Simulation summary

crystal; space group; method; Eg^dir − Eg (DD-r2SCANH) [eV]
monoclinic lithium lanthanum niobium oxide (LiLa2NbO6); P21/c, no. 14; DD-r2SCANH with spin-orbit coupling; 0.07
orthorhombic RbGeBr3; Pna21, no. 33; DD-r2SCANH with spin-orbit coupling; 0.00
orthorhombic BeSi2O5; Ccc2, no. 37; DD-r2SCANH; 0.40
orthorhombic AlOBr; Pmmn, no. 59; DD-r2SCANH with spin-orbit coupling; 0.22
orthorhombic rubidium vanadium oxide (RbVO3); Pbcm, no. 57; DD-r2SCANH with spin-orbit coupling; 0.02
cubic gold niobium telluride (Au3NbTe4); P-43m, no. 215; DD-r2SCANH with spin-orbit coupling; 0.27
triclinic bismuth tantalum oxide (BiTaO4); P-1, no. 2; DD-r2SCANH with spin-orbit coupling; 0.02
InAlF4; C2/c; DD-r2SCANH with spin-orbit coupling; 0.52
cubic ordered Sr0.25Ca0.75O; Pm-3m, no. 221; DD-r2SCANH with spin-orbit coupling; 0.00
Rb2SeF6; Fm-3m; DD-r2SCANH with spin-orbit coupling; 0.12
monoclinic calcium aluminum niobium oxide (Ca2AlNbO6); P21/c, no. 14; DD-r2SCANH with spin-orbit coupling; 0.07
CuAu-ordered CuAlSe2; -; DD-r2SCANH with spin-orbit coupling; 0.00
CsLi2F3; Cmc21; DD-r2SCANH with spin-orbit coupling; 0.00
rhombohedral Sr2CuO2Br; R-3m, no. 166; DD-r2SCANH with spin-orbit coupling; 0.06
monoclinic SnOBr2; C2/m, no. 12; DD-r2SCANH with spin-orbit coupling; 0.06
hexagonal scandium aluminum oxide (ScAlO3); P63/mmc, no. 194; DD-r2SCANH; 0.40
monoclinic cadmium iodide (CdI); C2/m, no. 12; DD-r2SCANH with spin-orbit coupling; 0.09
orthorhombic LaLuO2Br2; Pmma, no. 51; DD-r2SCANH with spin-orbit coupling; 0.00
K2NaAlP2; Ibam; DD-r2SCANH; 0.29
monoclinic Ga2O3; -; DD-r2SCANH with spin-orbit coupling; 0.01
trigonal Sc2HfO4I2; P-3m1, no. 164; DD-r2SCANH with spin-orbit coupling; 0.47
Be4TeSe3; R3m; DD-r2SCANH with spin-orbit coupling; 0.96
aragonite-type PbCO3; -; DD-r2SCANH with spin-orbit coupling; 0.09
orthorhombic KVO3·H2O; Pnma, no. 62; DD-r2SCANH; 0.10
ScF3; Pm-3m; DD-r2SCANH; 0.50
monoclinic CsSb2F7; C2/c, no. 15; DD-r2SCANH with spin-orbit coupling; 0.04
orthorhombic KBrCl2; Pnma, no. 62; DD-r2SCANH with spin-orbit coupling; 0.01